First-principles data

We ran r2SCAN meta-GGA on interstitial Pt (Pt_i) in m-ZrO2 (remark: this charge state isn't settled) and found that its Bader charge on Pt for defect charge state q = +4 is 1.25 e.